First-principles data

Calculations on the gas-phase dissociative electron attachment e⁻ + RuMeF2 → RuMeF + F⁻ with ωB97M-V//ωB97X-D3(BJ) (remark: not checked against measurements) yield a thermochemical onset at 0 K of 1.34 eV.
Calculations on B on Si's site next to interstitial H in Si2N2O (space group Cmc21) (charge +1, spin 1/2, about C1 symmetry, nucleus: O with 1 B at 1.43 Å and 1 Si at 1.64 Å, 2.45 Å from the atom with the most spin) with HSE06 yield a ¹⁷O A-tensor eigenvalue of smallest magnitude of -10.6 MHz, a principal component of A(¹⁷O) with the second-largest magnitude of -10.8 MHz, a ¹⁷O principal hyperfine coupling constant (largest in magnitude) of -32.0 MHz and a core correction A<sub>1c</sub> to the ¹⁷O Fermi-contact hyperfine coupling of 5.51 MHz.
With HSE06, we obtain for interstitial Ti in zinc-blende AlAs (space group F-43m) (remark: a lower state may be missing; a further charge may be stable; this method missed its lab check) a highest stable charge state of 2 e and a minimum stable charge q<sub>min</sub> of 0.00 e.
With r2SCAN, we obtain for an interstitial O atom at the asymmetrical (3 -4 0)/(2 -11 10) boundary of a Σ75 (52.2°) bicrystal of CsCl-type NiAl (site no. 73 of 141 in order of increasing energy from a machine-learning potential, 0.81 solutes per nm²) (remark: it moved off that site as it relaxed; may depend on the cell's size) a shortest O–Al interatomic distance of 1.79 Å and a Voronoi polyhedron volume of the O impurity of 10.3 Å3.
With DD-PBE0 on HSE06 geometries, we obtain for a missing C atom in 4H-silicon carbide (4H polytype, charge -1, spin 1/2, on the quasi-cubic site of C, about Cs symmetry, nucleus: Si with 4 C at 1.88 to 1.90 Å, 3.11 Å from the atom with the most spin, mean of 2 alike) (remark: the isotropic part lacks core polarization) an isotropic HFCC of ²⁹Si of -26.2 MHz and a b(²⁹Si) (A∥ = a + 2b) of -2.41 MHz.
Calculations on Ir adatom on Ir(1 ML)/Cu(111), pseudomorphic with r2SCAN+rVV10 (remark: this method missed its lab check on metal adatoms; the adatom is partly embedded, or the surface buckles under it; the added element's arrangement is assumed) yield an E<sub>ad</sub>, free-atom reference (negative for exothermic adsorption) of -5.837 eV.
Calculations on gaseous MoFCl⁻ (sextet, anion of: chlorofluoromolybdenum) with ωB97X-D3(BJ) yield a R_Mo–F of 2.032 Å, a R_Mo–Cl of 2.457 Å and a chlorine–molybdenum–fluorine angle of 180 °.
Calculations on a two-atom system of uncharged N and Tl in free space (head-on impact, CM-frame energies, lowest electronic state obtained) with scalar-relativistic ωB97M-V (remark: not checked against measurements; lacks spin-orbit coupling, which matters here) yield a classical turning point at 1 eV of 1.677 Å, a classical turning point at 3 eV of 1.561 Å, a classical turning point at 10 eV of 1.363 Å, a classical turning point at 30 eV of 1.156 Å and a classical turning point at 100 eV of 0.910 Å.
Calculations on AlMe2Cl adsorbed on hydroxylated MgO(111), with 13.1 bridging OH per nm² (coverage 1.09 per nm², intact) with ωB97M-V//r2SCAN+rVV10 (remark: not checked against measurements; counts from the monomer, though the vapour can be largely dimers) yield an adsorption energy E<sub>ads</sub> (negative = exothermic) of -2.04 eV.
With LAK on r2SCAN geometries, we obtain for an O vacancy holding two H (charge +1; as H2; the missing O was bonded to 2 In, 1 Ga and 1 Zn; nearest metals Zn at 2.2 Å, Ga at 2.3 Å, In at 2.6 Å, In at 2.6 Å and Ga at 3.2 Å) in low-density a-InGaZnO<sub>4</sub> model with ρ = 4.75 g·cm⁻³ (remark: not checked against measurements; a learned potential made the glass; this form is never the stable one in HSE06) a standard deviation of the full EPR spectrum due to In, Ga and H hyperfine splittings of 72.6 mT, a root-mean-square width of the entire electron spin resonance spectrum arising from indium, gallium and hydrogen hyperfine interactions (neglecting the nucleus that broadens it most) of 40.4 mT and a PR_spin (fraction of cell, ≈170 atoms) of 0.044.
Calculations on W on Ni's site in amorphous Ni50Ta50 (mean over sites) with r2SCAN (remark: not checked against measurements; a learned potential made the glass; only 2 sites gave a value) yield an E<sub>sub</sub> with μ_W and μ_Ni set to the bulk elements of 1.28 eV.
Calculations on the polar Pca2₁ phase of Hf<sub>0.5</sub>Zr<sub>0.5</sub>O<sub>2</sub> with 6.25 cat.% Al and 6.25 cat.% Ta (stress-free boundary conditions, one quasirandom Hf<sub>14</sub>Zr<sub>14</sub>Al<sub>2</sub>Ta<sub>2</sub>O<sub>64</sub> simulation cell, whole-cell polarization switching that swaps polar and spacer layers) with PBEsol (remark: the same calculation in r2SCAN+rVV10 missed its lab check; another path to the same state is lower; real films switch at far lower fields) yield an E<sub>c</sub>,int from the path's maximum slope, forward direction of 11.4 MV/cm and an intrinsic coercive field for backward switching, from the steepest slope of the energy path of 9.7 MV/cm.
With rev-vdW-DF2, we obtain for CH3I adsorbed on N/Ti-terminated TiN(100) a shortest I–Ti bond length between adsorbate and surface of 3.05 Å, a r(C–H) within the adsorbate of 1.09 Å and a r(C–I) within the adsorbate of 2.17 Å.
Calculations on the gas-phase dissociative electron attachment e⁻ + YCl3(OMe2) → YCl3⁻ + Me2O with B2GP-PLYP-D3(BJ)//ωB97X-D3(BJ) (remark: not checked against measurements) yield a thermochemical onset at 0 K of 0.00 eV.
Calculations on Ta at the Cd position in wurtzite cadmium selenide (μ<sub>i</sub> = μ<sub>i</sub>(pure element) for every species) with r2SCAN+rVV10 with HSE06 band edges (remark: not checked against measurements) yield a formation energy (E<sub>F</sub> = E<sub>g</sub>/2) of 1.28 eV and a favored charge state for the Fermi level at the gap center of 2 e.
With transition-state theory on r2SCAN+rVV10, we obtain for the reaction O-H* + HfCp(NMe2)3 → O-Hf(C5H5)(NMe2)2* + HNMe2 (HfCp(NMe2)3 = (cyclopentadienyl)tris(dimethylamido)hafnium) at a full inhibitor layer of methanethiol (bound by MeSH + OH* → CH3S* + H2O; 3.3 per nm²), less one molecule per cell, on a-HfO<sub>2</sub> (6.7 OH/nm²) (1.19 nm² periodic slab, gas held at 10 Pa) (remark: not checked against measurements; one patch of a glass that a learned potential made; with estimated vibrations) an Arrhenius activation energy at 250 °C, relative to the adsorbed state of 0.42 eV, a log₁₀ of the Arrhenius prefactor for the surface reaction starting from the adsorbed state, in s⁻¹, at 250 °C of 10.4, a decadic logarithm of the rate coefficient in s⁻¹ for reaction out of the adsorbed state at 250 °C of 6.4 and a lg of the reactive collision probability at the surface at 250 °C of -1.9.